{"compound": "gaseous trimethylaluminium dimer (Al2Me6)", "system": "Al atom (bonded to 4 C; one of 2 alike), single molecule in vacuum", "method": "PBEsol ΔSCF on r²SCAN+rVV10 geometries", "remark": "its lab check passed, but lacked some of these elements; its calibration, in a metal, may not carry over", "core-level Al 2p3/2 binding energy (from the vacuum level, calibrated to one measured line) [eV]": 78.85}
{"compound": "F-terminated m-ZrO2(-111) (18.0 F nm⁻²)", "system": "reaction Zr(CH3)3* + F* → Zr vacancy + ZrF(CH3)3(g) at a top Zr atom (originally bonded to already come out onto the surface, 6.4 Å from its site, and has 6 F), 1.33 nm² cell of a rebuilt version of the surface", "method": "RPBE//r²SCAN+rVV10", "remark": "not checked against measurements; the surface has many rebuilt forms, and lower ones may exist; the surface is metastable, as it has a lower form", "desorption energy of the etch product [eV]": 0.38}
{"compound": "H at an interstitial site in amorphous In-Ga-Zn oxide (In:Ga:Zn = 1:3:6 at. ratio)", "system": "charge state -1, hydroxyl group, bonds O–Zn 1.94 Å, O–In 2.19 Å, O–Ga 2.32 Å, nearest H···O contact 1.68 Å", "method": "DFT-r2SCAN", "remark": "a learned potential made the glass; this method's wavenumbers just missed their lab check", "harmonic O-H stretch wavenumber [cm-1]": 3205, "O-H bond length [Å]": 0.989, "Bader charge of H [e]": 0.62}
{"compound": "clean Cu(111)", "system": "dichlorobis(cyclopentadienyl)hafnium adsorbed on a full inhibitor layer of acetylacetone (enol) (bound by Hacac → C5H7O2* + ½ H2; 2.7 per nm²), less one molecule per cell,, cell footprint 1.48 nm²", "method": "transition-state theory on rev-vdW-DF2//r²SCAN+rVV10", "remark": "not checked against measurements; the inhibitors move aside, over an unknown barrier; with estimated vibrations", "Arrhenius activation energy of molecular desorption (250 °C) [eV]": 0.72, "log10 of the rate constant of molecular desorption in s⁻¹ (150 °C)": 9.0, "log10 of the rate constant of molecular desorption in s⁻¹ (250 °C)": 10.7, "log10 of the rate constant of molecular desorption in s⁻¹ (350 °C)": 11.8}
{"compound": "B31 NiSi", "system": "Au atom occupying a Ni lattice site", "method": "DFT-PBEsol", "remark": "not checked against measurements", "lowest principal value of the elastic dipole (positive if it expands the crystal) [eV]": 9.4, "middle principal value of the elastic dipole (positive if it expands the crystal) [eV]": 11.7, "highest principal value of the elastic dipole (positive if it expands the crystal) [eV]": 11.9}
{"compound": "gaseous SbCl", "system": "name: antimony monochloride", "method": "ωB97M-V//ωB97X-D3(BJ)", "change in the cation's energy on relaxing from the neutral's geometry [eV]": -0.08, "change in the anion's energy on relaxing from the neutral's geometry [eV]": -0.12}
{"compound": "α-Al2O3", "space_group": "R-3c", "system": "In atom occupying an Al lattice site", "method": "DFT-r2SCAN", "Bader charge of the In atom (defect charge 0) [e]": 1.99, "Bader charge of the In atom (defect charge -2) [e]": 0.86}
{"compound": "bromine adatom on unpassivated Si(100) with dimers buckled in a p(2×2) pattern", "system": "surface coverage 0.85 /nm²", "method": "ωB97M-V//r²SCAN+rVV10", "remark": "the same calculation in r2SCAN+rVV10 missed its lab check", "adsorption energy (negative if bound) [eV]": -3.30, "adsorption energy (against half a free Br2 molecule) [eV]": -2.29}
{"compound": "clean (100) surface of TiN", "system": "reaction RuCp2 → C10H9Ru* + H* (by C-H scission, with the H going to the surface's N; RuCp2 = bis(cyclopentadienyl)ruthenium) at a full inhibitor layer of butylphosphonic acid (bound by BuPO3H2 → PC4H10O3* + ½ H2; 5.6 per nm²), cell footprint 1.78 nm²", "method": "optB88-vdW//r²SCAN+rVV10", "remark": "not checked against measurements; a surface atom is drawn up, over an unknown barrier; from a constrained structure, not a true saddle; its electronic state is in doubt", "activation barrier (from the adsorbed state) [eV]": 14.73}
{"compound": "amorphous In-Ga-O with In:Ga = 3:1", "system": "O atom (bonded to 3 In; 3.88 Å from the defect) at an O vacancy (charge 0; the missing O was bonded to 4 In; nearest metals In at 1.8 Å, In at 2.2 Å, In at 2.3 Å, In at 2.4 Å and Ga at 3.6 Å)", "method": "DFT-r2SCAN", "remark": "not checked against measurements; a learned potential made the glass; with the core hole its sign may differ", "initial-state O 1s binding-energy shift (relative to its element's mean in the defect-free film) [eV]": -0.44, "initial-state O 1s binding-energy shift (relative to the same atom without the defect) [eV]": -0.22}
{"compound": "the reaction CH3NC(CH3)NCH* → CH2NC(CH3)NCH* + H* on Al/Co-terminated CoAl(110)", "method": "rev-vdW-DF2", "remark": "not checked against measurements", "reaction energy (each species adsorbed separately) [eV]": -0.18}
{"compound": "an isolated pair of neutral Cl and Sr atoms", "system": "lowest electronic state found, relative to the separate atoms", "method": "scalar-relativistic LDA", "remark": "not checked against measurements", "interaction energy (1.1 Å apart) [eV]": 83.69, "interaction energy (1.2 Å apart) [eV]": 56.28, "interaction energy (1.3 Å apart) [eV]": 38.15, "interaction energy (1.4 Å apart) [eV]": 25.80, "interaction energy (1.5 Å apart) [eV]": 16.66, "interaction energy (1.6 Å apart) [eV]": 10.05}
{"compound": "α-cristobalite SiO2(101) with 4.9 single silanols per nm²", "system": "reaction O-Sn(NMe2)3* + O → O-Sn(NMe2)2(NMeCH2)* + OH (hydrogen abstraction by a radical; following O-H* + Sn(NMe2)4 → O-Sn(NMe2)3* + HNMe2; the grafted Sn is bonded to one O of the surface), 1.63 nm² cell", "method": "r²SCAN+rVV10", "remark": "not checked against measurements", "reaction energy (from the separated reactants to the separated products, at the best site found) [eV]": -0.71}
{"compound": "a-InGaZnO (In:Ga:Zn = 1:1:4)", "system": "O atom (bonded to 1 In and 3 Zn; 2.95 Å from the defect) at an O vacancy (charge +2; the missing O was bonded to 2 In and 2 Zn; nearest metals Zn at 2.4 Å, In at 2.4 Å, In at 2.4 Å, Zn at 2.9 Å and Zn at 3.4 Å)", "method": "LAK on r²SCAN geometries", "remark": "such values missed their lab check; a learned potential made the glass", "quadrupole coupling C_Q of ¹⁷O [MHz]": 2.19}
{"compound": "amorphous Si3N4 surface with 4.3 NH2 nm⁻² and 4.3 NH nm⁻²", "system": "reaction RuO4 → RuO4* (in which the surface's Si-N bond parts) at a full inhibitor layer of acetic acid (bound by AcOH + NH2* → C2H3O2* + NH3; 4.3 per nm²), 1.16 nm² periodic slab, gas held at 10 Pa", "method": "transition-state theory on HSE06-D3(BJ)//r²SCAN+rVV10", "remark": "not checked against measurements; from a constrained structure, not a true saddle; its edge-sharing tetrahedra may be unusually reactive; its electronic state is in doubt; one patch of a glass that a learned potential made; the slab has a lower form; with estimated vibrations", "log10 of the rate constant of the reaction from the adsorbed state in s⁻¹ (250 °C)": -24.3}
{"compound": "free pair of neutral technetium and thallium atoms", "system": "most stable electronic state found within the spin-unrestricted approach", "method": "scalar-relativistic CCSD(T)", "remark": "unlike r2SCAN's", "net number of unpaired spins (1.5 Å apart)": 0.00}
{"compound": "the fcc Ir(111) / 4 atomic planes of bcc W(110) / fcc Ir(111) junction", "system": "listed from the bottom up, matched at 15:14:15 surface cells, strained by up to 1.8%, each crystal's close-packed rows turned from the last one's by 11° then 11°, the two leads aligned", "method": "DFT-r2SCAN", "remark": "an idealized interface", "interlayer spacing (between the W and the upper Ir) [Å]": 2.29, "shortest W-Ir distance (between the W and the upper Ir) [Å]": 2.48}
{"compound": "AuCu3-type YSn3", "space_group": "Pm-3m", "method": "RPBE", "remark": "not checked against measurements", "squared Drude plasma energy [eV²]": 51.4}
{"compound": "amorphous InGaZnO4 network", "system": "reaction Ga-O + H2 → Ga-H + H-O of one molecule with one Ga-O bond, at one 2.11 Å bond picked as typical, with the attacked Ga bonded to 5 O, and the leaving O to 1 Zn, 2 In and 1 Ga at angles of 98°, 110° and 139° to the bond", "method": "rev-vdW-DF2 on r²SCAN+rVV10 geometries", "remark": "barely checked against measurements; a learned potential made the glass; other bonds change too; probably about 0.2 eV too low, to judge by coupled cluster on molecules; the search is unsure in glasses with a metal; reducing the cations instead may be far more favourable", "transition-state energy (relative to the free gas and the empty glass) [eV]": 2.20, "activation barrier (from the molecule's lowest state beside the bond) [eV]": 1.76}
{"compound": "W((CH3)3CN)2 adsorbed on Si-terminated tetragonal WSi2(112)", "method": "optB88-vdW//rev-vdW-DF2", "remark": "the same calculation in rev-vdW-DF2 missed its lab check", "formation energy (against W(s), CH4(g), NH3(g) and H2(g)) [eV]": 3.74}
{"compound": "reaction MoCp(CO)(NO)* → MoCp(CO)* + NO* on Mo(110)", "method": "harmonic transition-state theory on rev-vdW-DF2", "remark": "this method missed its lab check on barriers; close to its periodic image, so may depend on the cell's size; an earlier saddle may be higher", "log10 of the backward rate constant in s⁻¹ (300 °C, per site at unit coverages)": 8.2}
{"compound": "amorphous In-Ga-Zn oxide (In:Ga:Zn = 4:1:1)", "system": "O atom (bonded to 2 In, 1 Ga and 1 Zn at 1.98 to 2.21 Å), defect-free, quenched sample 4", "method": "HSE06 on r²SCAN geometries", "remark": "such values missed their lab check; a learned potential made the glass", "quadrupole coupling C_Q of ¹⁷O [MHz]": -2.69}
{"compound": "gas-phase ion-pair formation e⁻ + BCl(OtBu) → B(OtBu)⁺ (as loosely held pieces) + Cl⁻ + e⁻", "method": "CCSD(T)//ωB97X-D3(BJ)", "remark": "not checked against measurements", "thermochemical threshold energy at 0 K [eV]": 7.79}
{"compound": "SiCl3F* on the Ni-terminated δ-Ni2Si(100) surface (axes b < a < c)", "method": "r²SCAN+rVV10//rev-vdW-DF2", "remark": "the same calculation in rev-vdW-DF2 missed its lab check on binding energies", "harmonic free energy of adsorption at 10 Pa (200 °C) [eV]": 0.19, "harmonic free energy of adsorption at 10 Pa (300 °C) [eV]": 0.44, "harmonic free energy of adsorption at 10 Pa (400 °C) [eV]": 0.69}